With DFT (LDA), we obtain for CsTlIn$_2$Cl$_4$ (P2/m) (remark: doubtful) a hole effective mass (harmonic mean over directions) of 1.301 m₀.